Relaxed structures from a DFT study of Co on Sc's site in ScAl7N8 (Cm)

They can include metastable forms and reference structures, such as a clean host or a free molecule. Learned potentials proposed many of the starting structures, and made any amorphous part.

A periodic cell (Al56CoN64Sc7, charge +1, atomic moments summing to 4.4 μB), relaxed in r2SCAN:
128
Lattice="-10.0372 -6.3218 -0.0035 10.0372 -6.3218 0.0035 0.0141 -6.3218 10.9645" pbc="T T T"
Sc -5.022 -9.48 0.001
N -2.935 -9.5 0.005
N 1.978 -9.491 0.013
Co -9.998 -6.322 0.001
N -8.087 -6.322 -0.002
Al -4.969 -6.322 0.027
N -3.019 -6.322 0.02
Sc -0.021 -6.321 0.003
N 2.05 -6.322 0
Al 5.009 -6.322 0.028
N 6.945 -6.322 0.018
Sc -5.022 -3.163 0.001
N 1.978 -3.153 0.014
N -2.936 -3.143 0.006
Al -2.485 -11.087 0.923
N -0.543 -11.094 0.914
Al -2.458 -7.927 0.947
Al 2.539 -7.889 0.947
Al 7.553 -7.878 0.927
Al 2.539 -4.755 0.947
Al -2.459 -4.717 0.946
N -0.543 -1.549 0.914
Al 2.529 -11.063 0.954
N -0.575 -8.033 0.979
Al -7.507 -7.903 0.951
N -5.629 -7.794 0.977
N 4.42 -7.817 0.988
N -5.629 -4.849 0.976
N 4.42 -4.826 0.988
N -0.575 -4.61 0.979
N -3.07 -11.084 2.739
Al 0.04 -11.076 2.744
Al -9.997 -7.889 2.741
Al -4.996 -7.881 2.743
N -3.085 -7.89 2.748
Al 0.035 -7.928 2.743
Al 5.047 -7.883 2.744
N 6.967 -7.882 2.742
Al -4.996 -4.762 2.743
N -3.085 -4.754 2.747
Al 5.047 -4.76 2.744
Al 0.035 -4.715 2.743
N 1.936 -11.051 2.754
N -8.102 -7.914 2.751
N 1.937 -7.919 2.758
N 1.937 -4.725 2.759
N -0.628 -9.508 3.511
N -5.646 -6.322 3.543
N 4.397 -6.322 3.543
N -0.628 -3.136 3.512
Al 2.513 -12.643 3.646
Al -2.515 -9.487 3.628
Al 7.522 -9.479 3.631
Al 2.51 -6.322 3.639
Al -2.44 -12.644 3.659
N -0.523 -12.643 3.662
Al -7.456 -9.485 3.658
N -5.536 -9.482 3.66
Al 2.581 -9.48 3.661
N 4.501 -9.483 3.663
Al -2.44 -6.321 3.651
N -0.519 -6.322 3.661
N -2.948 -12.643 5.479
Al 0.043 -12.643 5.513
N 1.995 -12.643 5.498
Sc 5.018 -12.643 5.484
N -7.982 -9.483 5.477
Al -4.973 -9.483 5.511
N -3.013 -9.476 5.493
Sc -0.019 -9.473 5.474
N 2.055 -9.482 5.48
Al 5.064 -9.482 5.514
N 7.024 -9.489 5.496
Sc 10.018 -9.491 5.478
N -2.944 -6.321 5.477
Al 0.044 -6.321 5.52
N 1.994 -6.322 5.498
Sc 5.014 -6.321 5.482
Al -2.463 -14.21 6.425
Al 2.558 -14.241 6.427
Al -2.463 -11.076 6.425
Al 7.578 -11.085 6.437
Al -7.481 -11.046 6.421
Al 2.558 -11.045 6.427
Al -2.46 -7.879 6.433
Al 2.556 -7.919 6.425
N -0.576 -14.135 6.466
N -0.576 -11.15 6.466
N -5.598 -10.968 6.473
N 4.446 -10.967 6.474
N -5.591 -7.997 6.47
N 4.44 -7.997 6.476
N -0.573 -7.794 6.51
N -0.572 -4.848 6.51
Al -4.983 -14.244 8.232
N -3.073 -14.237 8.241
Al 0.043 -14.204 8.226
N 1.949 -14.213 8.239
N -8.087 -11.077 8.242
Al 0.043 -11.082 8.226
N 1.949 -11.074 8.238
Al 5.059 -11.05 8.235
Al -4.984 -11.042 8.232
N -3.073 -11.05 8.241
Al -4.978 -7.914 8.231
N -3.057 -7.905 8.249
N 1.951 -7.889 8.246
Al -9.983 -11.068 8.259
N 6.98 -11.06 8.253
Al 0.054 -7.897 8.263
N -0.613 -12.643 9.029
N -5.629 -9.478 9.033
N 4.408 -9.486 9.037
Al -2.43 -15.804 9.138
N -0.515 -15.802 9.141
Al 2.527 -15.799 9.123
Al -7.466 -12.644 9.121
Al -2.496 -12.643 9.123
Al 2.581 -12.643 9.138
N 4.496 -12.643 9.142
Al -2.43 -9.483 9.139
N -0.515 -9.484 9.142
Al 2.527 -9.488 9.123
N -5.552 -12.643 9.159
Al 7.52 -12.644 9.167
N -0.57 -6.322 9.178
Al 0.057 -15.825 10.962
Al 0.058 -9.462 10.962

A periodic cell (Al28CoN32Sc3, net moment 4 μB), relaxed in HSE06:
64
Lattice="-5.0116 6.3218 5.4805 5.0116 6.3218 -5.4805 -5.0257 6.3218 -5.484" pbc="T T T"
Al 0.028 11.07 -8.233
N -0.625 9.503 -7.429
Al -2.513 9.491 -7.333
Al -2.448 12.643 -7.309
N -0.53 12.644 -7.296
Al -2.515 15.795 -7.334
N -3.028 6.315 -5.477
Al 0.011 6.321 -5.46
N 1.936 6.32 -5.466
Al -4.981 9.458 -5.472
N -3.029 9.486 -5.471
Sc -0.02 9.491 -5.48
N 2.056 9.471 -5.478
N -2.968 12.643 -5.483
Al -4.981 15.826 -5.472
N -3.03 15.797 -5.472
N -5.574 7.908 -4.565
Al 2.56 7.887 -4.56
N -5.555 17.378 -4.552
N -0.609 7.813 -4.509
Al -2.498 7.881 -4.542
N -5.598 10.951 -4.503
Al -2.471 11.082 -4.531
N -0.582 11.161 -4.465
Al -2.47 14.205 -4.531
N -5.597 14.336 -4.501
Al -4.99 7.894 -2.764
N -3.079 4.728 -2.724
Al 0.028 4.762 -2.748
N 1.948 4.759 -2.744
N -3.083 7.914 -2.726
Al 0.027 7.881 -2.748
N 1.944 7.883 -2.741
Al -4.992 11.039 -2.736
N -3.076 11.057 -2.717
Al 0.031 11.092 -2.694
Al -4.991 14.247 -2.734
N -3.074 14.23 -2.717
N -5.638 9.46 -1.953
N -0.617 6.322 -1.934
Al -2.439 3.162 -1.825
N -0.521 3.169 -1.828
Al -2.506 6.322 -1.844
Al -2.44 9.481 -1.826
N -0.522 9.477 -1.828
Al -7.486 12.64 -1.822
N -5.564 12.642 -1.828
Al -2.503 12.644 -1.809
N -0.599 12.655 -1.822
Al -4.978 6.322 0.04
N -3.018 6.322 0.02
Sc -0.013 6.321 0.004
Sc -5.028 9.476 -0.004
N -2.95 9.496 0.003
Co -9.998 12.637 0
Al -2.461 4.715 0.947
Al -2.459 7.928 0.948
Al -7.506 11.076 0.939
Al -2.443 11.08 0.92
N -5.592 7.809 1.011
N -5.619 11.15 0.971
N -3.074 4.751 2.759
Al -4.977 7.881 2.782
N -3.07 7.892 2.76

A periodic cell (Al28CoN32Sc3, charge -1, net moment 3 μB), relaxed in HSE06 with forces of up to 0.12 eV/Å left:
64
Lattice="-5.0116 6.3218 5.4805 5.0116 6.3218 -5.4805 -5.0257 6.3218 -5.484" pbc="T T T"
Al 0.016 11.058 -8.246
N -0.629 9.489 -7.418
Al -2.517 9.485 -7.33
Al -2.444 12.643 -7.311
N -0.528 12.643 -7.297
Al 0.004 6.321 -5.456
N 1.933 6.322 -5.468
Al -4.997 9.45 -5.455
N -3.037 9.485 -5.47
Sc -0.014 9.482 -5.48
N 2.056 9.478 -5.483
N -2.966 12.643 -5.484
Al -4.997 15.837 -5.455
N -3.037 15.801 -5.47
Al -2.492 7.871 -4.551
Al 2.579 7.888 -4.558
N -0.595 7.819 -4.497
N -5.59 7.959 -4.517
N -5.603 10.967 -4.501
Al -2.473 11.077 -4.534
N -0.586 11.152 -4.487
Al -2.473 14.21 -4.534
N -5.603 14.319 -4.501
N -5.59 17.328 -4.517
Al -4.995 7.907 -2.766
N -3.081 4.729 -2.726
Al 0.03 4.757 -2.741
N 1.943 4.758 -2.731
N -3.081 7.914 -2.726
Al 0.03 7.885 -2.741
N 1.943 7.886 -2.731
Al -4.991 11.044 -2.736
N -3.079 11.05 -2.722
Al 0.021 11.1 -2.704
Al -4.991 14.243 -2.735
N -3.079 14.236 -2.722
N -0.62 6.321 -1.933
N -5.64 9.476 -1.937
N -0.614 12.643 -1.894
Al -2.438 3.163 -1.827
N -0.522 3.165 -1.826
Al -2.51 6.321 -1.848
Al -7.528 9.48 -1.849
Al -2.438 9.48 -1.827
N -0.521 9.478 -1.826
Al -7.478 12.643 -1.81
N -5.55 12.643 -1.834
Al -2.483 12.643 -1.812
Al -4.986 6.321 0.033
N -3.025 6.322 0.017
Sc -0.01 6.321 0.002
Sc -5.025 9.483 0.001
N -2.956 9.487 -0.003
Co -9.972 12.643 -0.008
N -7.944 12.643 -0.005
Al -2.464 4.717 0.949
Al -2.464 7.926 0.949
Al -7.504 11.093 0.929
Al -2.432 11.077 0.922
N -5.597 7.813 0.993
N -5.607 11.145 0.983
N -3.075 4.752 2.757
Al -4.991 7.864 2.777
N -3.075 7.89 2.757

A periodic cell (Al28CoN32Sc3, charge -2, net moment 2 μB), relaxed in HSE06:
64
Lattice="-5.0116 6.3218 5.4805 5.0116 6.3218 -5.4805 -5.0257 6.3218 -5.484" pbc="T T T"
Al -0.002 11.079 -8.212
N -0.638 9.504 -7.368
Al -2.524 9.502 -7.3
Al -2.448 12.66 -7.283
N -0.536 12.659 -7.251
Co -4.894 18.782 -5.613
N -2.847 6.354 -5.464
N 2.063 9.487 -5.471
Sc -5.034 12.674 -5.465
N -2.964 12.656 -5.451
N -3.016 15.807 -5.455
Al -4.983 15.94 -5.456
Al -0.037 6.337 -5.44
N 1.9 6.337 -5.45
Al -5.002 9.432 -5.43
N -3.038 9.514 -5.443
Sc -0.004 9.504 -5.438
N -0.601 7.843 -4.473
Al -2.505 7.894 -4.528
Al 2.605 7.887 -4.546
N -5.586 7.955 -4.502
N -5.592 10.985 -4.503
Al -2.456 11.094 -4.497
Al -2.472 14.227 -4.51
N -5.599 14.355 -4.504
N -0.568 11.164 -4.442
N -5.646 17.312 -4.431
Al -5.011 7.906 -2.767
N -3.094 4.747 -2.707
Al 0.016 4.777 -2.716
N 1.921 4.777 -2.691
N -3.096 7.927 -2.703
Al 0.018 7.9 -2.721
N 1.931 7.892 -2.712
Al -5.005 11.054 -2.727
N -3.097 11.065 -2.698
Al -5.014 14.276 -2.729
N -3.107 14.264 -2.71
Al 0.035 11.136 -2.601
N -0.636 6.338 -1.909
N -5.644 9.487 -1.924
N -0.676 12.694 -1.941
Al -2.447 3.179 -1.816
N -0.533 3.191 -1.806
Al -2.524 6.339 -1.83
Al -7.529 9.491 -1.84
Al -2.454 9.491 -1.81
N -0.547 9.474 -1.812
Al -7.496 12.649 -1.786
N -5.551 12.662 -1.838
Al -2.509 12.67 -1.794
N -3.023 6.34 0.04
Sc -5.039 9.5 0.012
N -2.974 9.509 0.014
Al -4.987 6.338 0.076
Al -7.525 11.12 0.934
Al -2.452 4.727 0.957
N -5.596 7.841 1.012
Al -2.458 7.956 0.965
Al -2.452 11.1 0.954
N -5.612 11.152 1.011
N -3.057 4.759 2.753
Al -5.001 7.892 2.801
N -3.082 7.911 2.773

A periodic cell (Al28CoN32Sc3, charge +4), relaxed in HSE06 with forces of up to 0.28 eV/Å left:
64
Lattice="-5.0116 6.3218 5.4805 5.0116 6.3218 -5.4805 -5.0257 6.3218 -5.484" pbc="T T T"
N -0.755 11.894 -9.789
N -0.756 13.333 -9.787
Al 0.065 11.161 -8.103
N -0.597 9.555 -7.476
Al -2.466 9.513 -7.39
Al -2.47 12.643 -7.259
N -0.535 12.644 -7.136
Al -4.827 9.745 -5.679
Al -4.833 15.567 -5.669
N 2.087 9.414 -5.469
N -3.007 9.5 -5.5
Sc -0.017 9.504 -5.5
N -3.019 12.643 -5.454
N -3.008 15.789 -5.5
Al 2.383 7.809 -4.563
N -0.642 7.811 -4.549
Al -2.496 7.947 -4.529
N -5.582 10.89 -4.517
Al -2.442 11.117 -4.514
Al -2.445 14.174 -4.517
N -5.584 14.412 -4.512
N -0.562 11.154 -4.425
Al 0.015 4.808 -2.795
Al 0.012 7.842 -2.787
Al -4.966 11.007 -2.753
N -3.082 4.733 -2.734
N 1.932 4.779 -2.744
N -3.084 7.909 -2.739
N 1.93 7.867 -2.741
Al 0.085 11.008 -2.712
N -3.051 11.061 -2.718
N -3.048 14.226 -2.717
Al -4.965 14.285 -2.749
Al -4.946 7.806 -2.607
N -5.61 9.413 -2
Al -7.455 12.646 -1.967
N -0.523 3.196 -1.859
N -0.608 6.323 -1.92
Al -7.482 9.456 -1.906
N -0.524 9.454 -1.856
N -5.577 12.645 -1.891
Al -2.444 3.151 -1.822
Al -2.484 6.32 -1.838
Al -2.445 9.494 -1.823
Al -2.611 12.643 -1.81
N -0.491 12.648 -1.724
Co -9.844 12.714 -0.184
N -2.963 6.323 0.035
Sc -0.065 6.332 0.039
Sc -5.03 9.47 -0.019
N -2.93 9.552 0.007
N -8.132 12.634 -0.036
Al -5.076 12.645 -0.045
N -3.194 12.644 -0.042
Al -4.925 6.324 0.126
Al -2.449 4.679 0.925
Al -2.451 7.97 0.923
N -5.658 11.161 0.929
Al -2.604 11.157 0.911
Al -7.514 11.022 0.953
N -5.575 7.817 1.052
N -3.047 4.73 2.736
N -3.046 7.918 2.735
Al -4.924 7.965 2.761

A periodic cell (Al28CoN32Sc3, charge +4, net moment 2 μB), relaxed in HSE06 with forces of up to 0.11 eV/Å left:
64
Lattice="-5.0116 6.3218 5.4805 5.0116 6.3218 -5.4805 -5.0257 6.3218 -5.484" pbc="T T T"
N -0.819 11.962 -9.688
N -0.815 13.325 -9.691
Al 0.062 11.162 -8.065
N -0.598 9.549 -7.478
Al -2.467 9.508 -7.391
Al -2.474 12.646 -7.245
N -0.536 12.646 -7.106
Al -4.823 9.739 -5.685
Al -4.822 15.553 -5.685
N 2.086 9.414 -5.475
N -3.002 9.497 -5.502
Sc -0.018 9.494 -5.504
N -3.001 15.794 -5.503
N -3.026 12.645 -5.445
N -0.648 7.804 -4.552
Al 2.374 7.814 -4.561
Al -2.502 7.943 -4.534
N -5.576 10.879 -4.52
Al -2.438 11.116 -4.517
Al -2.439 14.175 -4.517
N -5.577 14.416 -4.519
N -0.561 11.146 -4.443
Al 0.007 4.804 -2.791
Al 0.006 7.843 -2.79
Al -4.958 11.008 -2.758
Al -4.958 14.284 -2.757
N -3.088 4.741 -2.744
N 1.924 4.778 -2.732
N -3.088 7.907 -2.744
N 1.924 7.868 -2.733
Al 0.097 11.021 -2.734
N -3.04 11.063 -2.718
N -3.04 14.229 -2.719
Al -4.948 7.807 -2.584
N -5.609 9.421 -1.999
Al -7.442 12.646 -1.964
N -0.521 3.186 -1.866
N -0.61 6.323 -1.92
Al -7.478 9.461 -1.912
N -0.52 9.463 -1.866
N -5.556 12.646 -1.906
Al -2.441 3.152 -1.827
Al -2.484 6.324 -1.837
Al -2.441 9.495 -1.826
Al -2.6 12.646 -1.811
N -0.465 12.647 -1.787
Co -9.87 12.647 -0.172
N -8.108 12.646 -0.101
Al -5.077 12.646 -0.056
N -2.954 6.324 0.036
Sc -0.072 6.326 0.041
Sc -5.03 9.476 -0.024
N -2.926 9.556 0.006
N -3.192 12.646 -0.045
Al -4.917 6.324 0.137
Al -2.442 4.675 0.922
Al -2.444 7.973 0.923
Al -7.512 11.026 0.947
N -5.659 11.165 0.928
Al -2.638 11.156 0.921
N -5.573 7.825 1.038
N -3.037 4.729 2.727
Al -4.915 7.949 2.748
N -3.037 7.918 2.728

A periodic cell (Al28CoN32Sc3, charge -4, net moment 2 μB), relaxed in HSE06 with forces of up to 0.11 eV/Å left:
64
Lattice="-5.0116 6.3218 5.4805 5.0116 6.3218 -5.4805 -5.0257 6.3218 -5.484" pbc="T T T"
Al 0.009 11.07 -8.283
N -0.607 9.47 -7.457
Al -2.483 9.481 -7.35
Al -2.422 12.647 -7.305
N -0.513 12.641 -7.273
N 1.864 6.321 -5.464
Al -4.966 9.27 -5.516
N 2.015 9.442 -5.488
N -2.973 9.502 -5.467
Sc -0.044 9.465 -5.506
N -2.892 12.645 -5.492
N -3.014 15.797 -5.456
Al -4.993 15.91 -5.464
N -2.813 6.314 -5.382
Al -0.082 6.321 -5.433
Sc -4.986 12.607 -5.351
Al 2.574 7.862 -4.552
N -5.637 10.835 -4.57
N -5.63 14.387 -4.577
N -5.635 7.915 -4.45
Al -2.494 7.878 -4.524
Al -2.449 11.09 -4.514
N -0.555 11.133 -4.487
Al -2.441 14.195 -4.502
N -5.592 17.362 -4.527
N -0.587 7.84 -4.449
Al -5.004 7.908 -2.757
Al -5.012 11.119 -2.819
Al -5.008 14.148 -2.821
N -3.091 4.733 -2.699
Al 0.031 4.775 -2.711
N 1.952 4.771 -2.728
N -3.083 7.918 -2.697
Al 0.032 7.88 -2.7
N 1.94 7.885 -2.708
N -3.099 11.013 -2.725
Al 0.025 11.103 -2.666
N -3.094 14.26 -2.715
N -0.778 12.591 -2.015
N -0.561 3.211 -1.851
N -0.611 6.329 -1.9
N -5.629 9.501 -1.93
Al -2.454 3.164 -1.82
Al -2.49 6.32 -1.832
Al -7.505 9.489 -1.844
Al -2.444 9.488 -1.821
N -0.527 9.474 -1.826
N -5.624 12.643 -1.779
Al -2.574 12.631 -1.825
Al -7.601 12.669 -1.74
N -3.026 6.313 0.02
Sc -5.034 9.489 0.015
N -2.975 9.516 -0.017
Al -4.985 6.326 0.065
Al -2.46 4.675 0.93
Al -2.454 7.95 0.909
Al -2.402 11.106 0.904
N -5.561 7.822 1.032
Al -7.506 11.084 0.968
N -5.604 11.131 1.026
N -3.07 4.735 2.74
N -3.022 7.927 2.692
Al -4.942 7.837 2.939
Co -4.773 6.538 5.093

A periodic cell (Al28CoN32Sc3, charge -3, net moment 1 μB), relaxed in HSE06 with forces of up to 0.15 eV/Å left:
64
Lattice="-5.0116 6.3218 5.4805 5.0116 6.3218 -5.4805 -5.0257 6.3218 -5.484" pbc="T T T"
Al 0.02 11.092 -8.291
N -0.601 9.495 -7.452
Al -2.484 9.495 -7.349
Al -2.442 12.645 -7.302
N -0.529 12.637 -7.252
N 1.862 6.314 -5.471
Co -4.757 6.784 -5.487
Al -4.925 9.266 -5.505
Sc -0.095 9.483 -5.484
N 1.982 9.472 -5.497
N -2.919 9.554 -5.485
Sc -5.02 12.607 -5.485
N -2.948 12.655 -5.468
N -3.027 15.778 -5.463
Al -4.994 15.878 -5.453
Al -2.601 7.825 -4.616
N -0.624 7.814 -4.492
Al 2.481 7.878 -4.546
N -5.576 10.916 -4.536
Al -2.438 11.101 -4.517
N -0.556 11.163 -4.463
Al -2.437 14.208 -4.513
N -5.575 14.307 -4.536
N -5.581 17.347 -4.529
N -5.765 8.013 -4.392
Al -5.001 7.878 -2.763
Al -4.992 11.01 -2.76
Al -4.981 14.243 -2.761
N -3.083 4.729 -2.729
Al 0.026 4.76 -2.743
N 1.944 4.769 -2.738
N -3.079 7.921 -2.713
Al -0.006 7.885 -2.739
N 1.893 7.878 -2.698
N -3.083 11.046 -2.723
Al 0.033 11.104 -2.674
N -3.075 14.232 -2.72
Al -2.514 6.32 -1.861
N -0.631 6.319 -1.93
N -5.629 9.47 -1.897
Al -7.465 12.632 -1.851
N -5.532 12.634 -1.894
N -0.641 12.594 -1.891
Al -2.454 3.165 -1.822
N -0.556 3.21 -1.846
Al -7.517 9.467 -1.841
Al -2.434 9.485 -1.834
N -0.524 9.474 -1.826
Al -2.475 12.635 -1.788
N -7.787 12.555 -0.069
N -2.998 6.31 0.014
Sc -4.997 9.462 0.031
N -2.933 9.493 -0.007
Al -5.092 12.63 0.006
Al -4.961 6.327 0.074
Al -2.441 4.672 0.929
Al -2.432 7.927 0.928
Al -7.504 11.069 0.924
Al -2.391 11.11 0.903
N -5.562 7.812 1.05
N -5.598 11.117 0.991
N -3.059 4.726 2.735
N -3.024 7.901 2.722
Al -4.948 7.84 2.936

A periodic cell (Al28CoN32Sc3, charge +3, net moment 3 μB), relaxed in HSE06 with forces of up to 0.15 eV/Å left:
64
Lattice="-5.0116 6.3218 5.4805 5.0116 6.3218 -5.4805 -5.0257 6.3218 -5.484" pbc="T T T"
Al 0.059 11.102 -8.149
N -0.616 9.53 -7.437
Al -2.5 9.501 -7.334
Al -2.456 12.645 -7.283
N -0.53 12.645 -7.254
N -3.171 6.323 -5.463
Al -0.02 6.323 -5.463
N 1.905 6.323 -5.465
N 2.073 9.442 -5.455
Al -4.938 9.495 -5.517
N -3.023 9.491 -5.465
Sc -0.026 9.493 -5.475
N -2.983 12.645 -5.469
Al -4.938 15.794 -5.517
N -3.023 15.798 -5.465
Sc -5.049 12.645 -5.448
N -5.513 7.774 -4.569
N -5.513 17.516 -4.569
N -0.643 7.803 -4.509
Al 2.475 7.861 -4.548
Al -2.502 7.959 -4.48
N -5.586 10.901 -4.492
Al -2.466 11.103 -4.517
Al -2.467 14.187 -4.517
N -5.586 14.388 -4.492
N -0.575 11.161 -4.441
N -3.073 4.727 -2.695
Al 0.023 4.78 -2.739
N 1.954 4.765 -2.74
Al -4.953 7.865 -2.668
N -3.073 7.919 -2.695
Al 0.023 7.865 -2.739
N 1.954 7.881 -2.74
Al -4.985 11.022 -2.726
Al 0.063 11.032 -2.71
N -3.059 11.068 -2.698
N -3.059 14.221 -2.698
Al -4.985 14.268 -2.726
N -5.627 9.437 -1.957
N -0.602 6.323 -1.908
Al -7.511 9.467 -1.853
Al -7.492 12.645 -1.905
Al -2.433 3.147 -1.801
N -0.517 3.173 -1.822
Al -2.483 6.323 -1.813
Al -2.433 9.498 -1.802
N -0.516 9.473 -1.822
N -5.589 12.645 -1.823
Al -2.568 12.644 -1.793
N -0.533 12.645 -1.721
N -2.994 6.323 0.044
Sc -5.038 9.475 0.005
N -2.939 9.525 0.025
Co -10.001 12.645 -0.011
Al -4.956 6.323 0.077
Al -2.449 4.701 0.949
Al -2.45 7.945 0.949
Al -2.537 11.106 0.933
N -5.587 7.806 1.04
Al -7.513 11.009 1.001
N -5.655 11.164 0.972
N -3.066 4.742 2.764
Al -4.949 7.936 2.771
N -3.066 7.903 2.764

A periodic cell (Al28CoN32Sc3, charge +3, net moment 1 μB), relaxed in HSE06 with forces of up to 0.22 eV/Å left:
64
Lattice="-5.0116 6.3218 5.4805 5.0116 6.3218 -5.4805 -5.0257 6.3218 -5.484" pbc="T T T"
Al 0.054 11.092 -8.195
N -0.619 9.53 -7.443
Al -2.446 12.645 -7.366
Al -2.505 9.505 -7.336
N -0.522 12.645 -7.251
Al -2.505 15.784 -7.336
Co -4.976 6.323 -5.46
N -3.183 6.323 -5.473
Al -0.009 6.323 -5.457
N 1.905 6.323 -5.454
Al -4.956 9.471 -5.502
N -3.026 9.491 -5.466
Sc -0.031 9.497 -5.478
N 2.06 9.461 -5.455
N -2.865 12.645 -5.462
Al -4.956 15.819 -5.502
N -3.026 15.799 -5.466
N -5.528 7.785 -4.612
Al 2.512 7.872 -4.566
N -5.528 17.504 -4.612
N -0.644 7.81 -4.516
Al -2.514 7.918 -4.513
N -5.57 10.922 -4.497
Al -2.481 11.025 -4.47
Al -2.481 14.264 -4.47
N -5.57 14.367 -4.497
N -0.587 11.187 -4.423
Al 0.021 4.769 -2.751
N 1.951 4.765 -2.752
Al 0.021 7.876 -2.751
N 1.951 7.88 -2.752
N -3.075 4.735 -2.708
Al -4.957 7.876 -2.715
N -3.075 7.911 -2.708
Al -4.994 11.033 -2.717
Al 0.059 11.047 -2.665
N -3.066 11.064 -2.68
N -3.066 14.226 -2.68
Al -4.994 14.256 -2.717
N -5.631 9.437 -1.963
N -0.585 6.323 -1.907
Al -7.498 12.645 -1.867
Al -2.439 3.167 -1.796
N -0.522 3.177 -1.82
Al -2.479 6.323 -1.83
Al -2.439 9.478 -1.796
N -0.522 9.469 -1.82
N -5.59 12.645 -1.817
Al -2.547 12.645 -1.768
N -0.541 12.645 -1.657
N -2.966 6.323 0.04
Sc -0.051 6.323 0.027
Sc -5.043 9.47 0.003
N -2.952 9.506 0.026
Al -4.952 6.323 0.071
Al -2.499 11.096 0.914
Al -2.446 4.7 0.961
Al -2.446 7.946 0.961
Al -7.525 11.05 0.967
N -5.656 11.158 0.965
N -5.598 7.78 1.058
N -3.068 4.742 2.765
Al -4.953 7.921 2.815
N -3.068 7.903 2.765

A periodic cell (Al28CoN32Sc3, charge +1, net moment 1 μB), relaxed in HSE06 with forces of up to 0.18 eV/Å left:
64
Lattice="-5.0116 6.3218 5.4805 5.0116 6.3218 -5.4805 -5.0257 6.3218 -5.484" pbc="T T T"
Al 0.041 11.088 -8.201
N -0.622 9.516 -7.438
Al -2.51 9.498 -7.341
Al -2.453 12.643 -7.299
N -0.531 12.643 -7.277
Al -2.51 15.789 -7.34
N -3.149 6.322 -5.479
Al 0.012 6.321 -5.467
N 1.939 6.321 -5.478
N 2.072 9.45 -5.471
Al -4.964 9.454 -5.492
N -3.03 9.485 -5.476
Sc -0.02 9.482 -5.484
N -2.98 12.643 -5.479
Al -4.964 15.832 -5.491
N -3.03 15.802 -5.476
N -5.526 7.814 -4.555
Al 2.549 7.868 -4.557
N -5.526 17.473 -4.555
N -0.636 7.799 -4.516
Al -2.517 7.906 -4.524
N -5.592 10.919 -4.503
Al -2.473 11.086 -4.532
N -0.58 11.153 -4.471
Al -2.473 14.201 -4.532
N -5.592 14.367 -4.503
N 1.948 4.764 -2.751
N 1.948 7.879 -2.751
N -3.076 4.73 -2.711
Al 0.022 4.767 -2.749
Al -4.97 7.876 -2.721
N -3.076 7.913 -2.711
Al 0.023 7.875 -2.748
Al -4.993 11.034 -2.734
N -3.071 11.063 -2.714
Al 0.045 11.07 -2.716
N -3.071 14.224 -2.714
Al -4.993 14.252 -2.734
N -5.632 9.449 -1.958
N -0.607 6.321 -1.924
Al -7.512 12.643 -1.855
Al -2.434 3.153 -1.822
N -0.517 3.162 -1.832
Al -2.492 6.321 -1.831
Al -2.433 9.49 -1.823
N -0.516 9.481 -1.831
N -5.591 12.643 -1.822
Al -2.501 12.643 -1.817
N -0.548 12.644 -1.808
Al -4.972 6.321 0.049
N -3.007 6.321 0.029
Sc -0.021 6.321 0.016
Sc -5.032 9.483 -0.004
N -2.94 9.515 0.009
Al -2.455 4.704 0.946
Al -2.455 7.939 0.946
Al -2.463 11.097 0.923
N -5.592 7.811 1.009
Al -7.529 11.058 0.956
N -5.648 11.165 0.964
N -3.069 4.742 2.754
Al -4.966 7.895 2.764
N -3.069 7.901 2.754
Co -5.002 6.321 5.453

A periodic cell (Al28CoN32Sc3, charge +1, net moment 5 μB), relaxed in HSE06 with forces of up to 0.15 eV/Å left:
64
Lattice="-5.0116 6.3218 5.4805 5.0116 6.3218 -5.4805 -5.0257 6.3218 -5.484" pbc="T T T"
Al 0.034 11.077 -8.214
N -0.623 9.509 -7.438
Al -2.51 9.498 -7.338
Al -2.453 12.643 -7.305
N -0.53 12.643 -7.29
Al -2.51 15.789 -7.338
Co -4.973 6.321 -5.478
N -3.073 6.322 -5.483
Al 0 6.321 -5.466
N 1.921 6.321 -5.469
Al -4.97 9.465 -5.486
N -3.03 9.489 -5.473
Sc -0.021 9.495 -5.483
N 2.06 9.461 -5.476
N -2.974 12.643 -5.483
Al -4.97 15.821 -5.486
N -3.03 15.798 -5.473
N -5.557 7.867 -4.569
Al 2.535 7.878 -4.565
N -5.557 17.42 -4.569
N -0.62 7.813 -4.516
Al -2.497 7.908 -4.531
N -5.596 10.932 -4.504
Al -2.471 11.089 -4.529
N -0.581 11.162 -4.456
Al -2.47 14.198 -4.529
N -5.596 14.354 -4.504
Al 0.027 4.767 -2.753
N 1.949 4.762 -2.75
Al 0.027 7.876 -2.753
N 1.949 7.881 -2.75
N -3.08 4.729 -2.725
Al -4.977 7.888 -2.734
N -3.08 7.914 -2.725
Al -4.988 11.038 -2.738
N -3.068 11.061 -2.713
Al 0.044 11.063 -2.699
Al -4.988 14.249 -2.738
N -3.068 14.226 -2.713
N -5.634 9.456 -1.957
N -0.612 6.321 -1.934
Al -7.483 12.643 -1.854
Al -2.438 3.159 -1.822
N -0.52 3.172 -1.825
Al -2.499 6.321 -1.839
Al -2.437 9.484 -1.823
N -0.519 9.47 -1.826
N -5.573 12.643 -1.83
Al -2.526 12.643 -1.802
N -0.576 12.643 -1.784
Al -4.972 6.322 0.048
N -3.011 6.322 0.023
Sc -0.02 6.321 0.01
Sc -5.032 9.47 -0.002
N -2.951 9.504 0.004
Al -2.46 4.71 0.944
Al -2.46 7.933 0.944
Al -7.508 11.057 0.949
Al -2.477 11.087 0.916
N -5.592 7.803 1.024
N -5.631 11.152 0.964
N -3.068 4.747 2.76
Al -4.967 7.901 2.781
N -3.068 7.896 2.76
